First-principles data

Calculations on CsAg2LaCl6 (space group C2/c) with r2SCAN+rVV10 yield a cesium electric field gradient (Vzz) of -5.81 ×10²¹ V/m², an electric field gradient asymmetry η at the cesium nucleus of 0.63, a Cs quadrupolar coupling constant CQ (absolute value) of 0.482 MHz, a highest nuclear quadrupole resonance frequency of cesium of 0.099 MHz, a silver electric field gradient (Vzz) of 9.03 ×10²¹ V/m² and an electric field gradient asymmetry η at the silver nucleus of 0.38. With r²SCAN, we obtain for CaYGaGe (space group Amm2) a calcium electric field gradient (Vzz) of -0.94 ×10²¹ V/m², an electric field gradient asymmetry η at the calcium nucleus of 0.78, a Ca quadrupolar coupling constant CQ (absolute value) of 0.932 MHz, a highest nuclear quadrupole resonance frequency of calcium of 0.187 MHz, an yttrium electric field gradient (Vzz) of -1.97 ×10²¹ V/m² and an electric field gradient asymmetry η at the yttrium nucleus of 0.24. With r2SCAN+rVV10, we obtain for Rb2CdCl4 (space group I4/mmm) a rubidium electric field gradient (Vzz) of -1.49 ×10²¹ V/m², an electric field gradient asymmetry η at the rubidium nucleus of 0.00, a Rb quadrupolar coupling constant CQ (absolute value) of 4.80 MHz, a highest nuclear quadrupole resonance frequency of rubidium of 2.40 MHz, a cadmium electric field gradient (Vzz) of -3.44 ×10²¹ V/m² and an electric field gradient asymmetry η at the cadmium nucleus of 0.00. With r2SCAN+U+rVV10, we obtain for TlSrMnI5 (space group C2/c) a manganese electric field gradient (Vzz) of -1.16 ×10²¹ V/m², an electric field gradient asymmetry η at the manganese nucleus of 0.46, a Mn quadrupolar coupling constant CQ (absolute value) of 9.26 MHz and a highest nuclear quadrupole resonance frequency of manganese of 2.68 MHz. Calculations on Y2PdSi3 (space group Fmmm) with r²SCAN yield a palladium electric field gradient (Vzz) of 6.58 ×10²¹ V/m², an electric field gradient asymmetry η at the palladium nucleus of 0.02, a Pd quadrupolar coupling constant CQ (absolute value) of 105 MHz and a highest nuclear quadrupole resonance frequency of palladium of 31.5 MHz. With r²SCAN, we obtain for Zr5Rh (space group P4/mmm) a rhodium electric field gradient (Vzz) of -2.79 ×10²¹ V/m² and an electric field gradient asymmetry η at the rhodium nucleus of 0.00. With r2SCAN+rVV10, we obtain for AgAlBrCl3 (space group P1) a silver electric field gradient (Vzz) of -2.18 ×10²¹ V/m², an electric field gradient asymmetry η at the silver nucleus of 0.35, an aluminum electric field gradient (Vzz) of 0.47 ×10²¹ V/m², an electric field gradient asymmetry η at the aluminum nucleus of 0.71, an Al quadrupolar coupling constant CQ (absolute value) of 1.65 MHz and a highest nuclear quadrupole resonance frequency of aluminum of 0.459 MHz. Calculations on MgZn2-type ZrTc2 with r²SCAN yield a zirconium electric field gradient (Vzz) of -0.52 ×10²¹ V/m², an electric field gradient asymmetry η at the zirconium nucleus of 0.00, a Zr quadrupolar coupling constant CQ (absolute value) of 2.23 MHz and a highest nuclear quadrupole resonance frequency of zirconium of 0.670 MHz. With r2SCAN+rVV10, we obtain for ScAs3S6 (space group P21/m) a scandium electric field gradient (Vzz) of 1.07 ×10²¹ V/m², an electric field gradient asymmetry η at the scandium nucleus of 0.13, a Sc quadrupolar coupling constant CQ (absolute value) of 5.67 MHz and a highest nuclear quadrupole resonance frequency of scandium of 1.21 MHz. Calculations on groatite (NaCaMn2(HPO4)2(PO4)) with r2SCAN+U yield a hydrogen electric field gradient (Vzz) of 1.96 ×10²¹ V/m², an electric field gradient asymmetry η at the hydrogen nucleus of 0.22, a H quadrupolar coupling constant CQ (absolute value) of 0.136 MHz and a highest nuclear quadrupole resonance frequency of hydrogen of 0.109 MHz. Calculations on Sc2NbC2 (space group C2/c) with r²SCAN yield a niobium electric field gradient (Vzz) of -11.0 ×10²¹ V/m², an electric field gradient asymmetry η at the niobium nucleus of 0.36, a Nb quadrupolar coupling constant CQ (absolute value) of 85.0 MHz, a highest nuclear quadrupole resonance frequency of niobium of 14.0 MHz, a carbon electric field gradient (Vzz) of 0.92 ×10²¹ V/m² and an electric field gradient asymmetry η at the carbon nucleus of 0.69. With r²SCAN, we obtain for SrLa2Zn2Ga2 (space group R-3m) a gallium electric field gradient (Vzz) of -0.39 ×10²¹ V/m², an electric field gradient asymmetry η at the gallium nucleus of 0.00, a Ga quadrupolar coupling constant CQ (absolute value) of 1.61 MHz and a highest nuclear quadrupole resonance frequency of gallium of 0.804 MHz.